DFT results

Zr2Ti2CrN5 [I4mm], (110) surface, 4.4 Å film by r²SCAN (remark: not the ground state) => magnetic moment 0.3 μB/atom
Fe₂PtCo₄Ni₂ [C2/m, No. 12] by EAM (force field) => Hill-averaged shear modulus G_H 51.46 GPa, E_Hill 140.5 GPa, Γ-point frequency of the computational cell's topmost phonon branch 298.3 cm^-1, enthalpy of mixing ΔH_mix from the C2/m end members Fe₂PtNi₆ and Fe₂PtCo₆ 1.077 meV atom⁻¹, Poisson's ratio (Voigt–Reuss–Hill average) 0.365, longitudinal wave speed c_L in a polycrystal 4.758 km s⁻¹
Y₃Zn₄Al₇ [P-1, No. 2], neutral Zn vacancy (V_{Zn}) (9-fold site), supercell of 28 atoms by HSE => density of states N(E) averaged over approximately E_F ± 0.4 eV 0.326 states/eV per atom
(0001)-oriented Pt₄B surface [R-3m, No. 166], 15.8 Å thin film by GGA-PBEsol => vacuum work function 5.6 eV
Zr₂TaMoC₄ [P1, No. 1], neutral Ta-on-Mo antisite defect (Ta_{Mo}), supercell of 32 atoms by r²SCAN => density of states N(E) averaged over approximately E_F ± 0.4 eV 0.320 states/eV per atom
CoSeBr [C2/m], sheet, 1 layer by r²SCAN+rVV10 => hole effective mass (harmonic mean over directions) 1.238 m0
(0001)-oriented Ti₄Al₃ surface [P6₃/m, No. 176], 11.2 Å thin film by HSE => computed band gap E_g 0.0 eV
Mo₄S₄Se₃Te [Cm, No. 8] by LDA => computed largest energy gap near the Fermi level 0.471 eV, computed highest occupied to lowest unoccupied eigenvalue gap 0.471 eV
FeCo5Ni2 [I4/mmm], (100) surface, 5.2 Å film by r²SCAN+rVV10 => density of states N(E) averaged over approximately E_F ± 0.2 eV 0.791 states/eV per atom, spin polarization P close to the Fermi level -64.08 %, maximum local spin moment 3.195 Bohr magnetons
CsNaPH [P3m1, No. 156], Ca on the Na site (Ca_{Na}), site fraction 1/9 by r²SCAN => total spin moment per cell 1 Bohr magnetons
Sr₂AuSb [P4/mmm, No. 123], neutral Au-on-Sr antisite defect (Au_{Sr}), supercell of 32 atoms by AM05 => density of states N(E) averaged over approximately E_F ± 0.4 eV 0.327 states/eV per atom
Ba₅Al₅Sn [P-6m2, No. 187], Cd on the Sn site (Cd_{Sn}), site fraction 1/4 by HSE => ΔE_sub 1.7 eV
YZn12 [C2/m], Ga substituting for Zn (site 3 of 3), 1 in 24 by HSE => density of states N(E) averaged over approximately E_F ± 0.4 eV 0.188 states/eV per atom
tau-manganese aluminum by HISS => density of states N(E) averaged over approximately E_F ± 0.4 eV 0.321 states/eV per atom, spin polarization P close to the Fermi level -46.16 %, maximum local spin moment 3.794 Bohr magnetons; vs measured: MnAl (τ, P4/mmm): ordered moment = 1.94 μB (for Mn)
(010)-oriented Ca₆Zn₅Ga surface [Cmmm, No. 65], 15.3 Å thin film by HSE => vacuum work function 3.1 eV
Bi₂SbTe₄ [Imma, No. 74] by GGA-PBEsol => average volume per atom 34 Å3/atom
MgBeSi2As4 [I-4], neutral Si vacancy (site 2 of 2), 64-atom cell, from the pure elements by r²SCAN => formation energy 4.0 eV
(100)-oriented CaNiSiGe₂ surface [I4mm, No. 107], 4.2 Å thin film by HSE => computed band gap E_g 0.0 eV
HgZn₂Te₃ [Cc, No. 9] by GGA-PBEsol => transverse elastic wave velocity in the polycrystal 1.751 km s⁻¹, θ_D from elastic constants 187.9 K
ScZrP2 [R-3m], Hf substituting for Zr, 1 in 7 by HSE => ΔE_sub 0.2 eV
HfPtNiZn [F-43m] by GGA-PBEsol => density of states N(E) averaged over approximately E_F ± 0.4 eV 0.596 states/eV per atom
HfZr₃Sn₂N₂ [P3m1, No. 156], Na on the Zr site (Na_{Zr}) (site 1 of 3), site fraction 1/12 by GGA-PBEsol => density of states N(E) averaged over approximately E_F ± 0.4 eV 0.441 states/eV per atom
(010)-oriented Rb₂P₂MnS₆ surface [P2₁/c, No. 14], 12.2 Å thin film by HSE => valence band maximum below the vacuum level 5.1 eV
YbPd2Si, (010) film, about 10 Å thick, with Pt for the outermost Pd by GGA-PBEsol (remark: doubtful: the average over energy may be far from the value at the Fermi level itself, and can even change the other way) => density of states N(E) averaged over approximately E_F ± 0.2 eV 2.836 states/eV per atom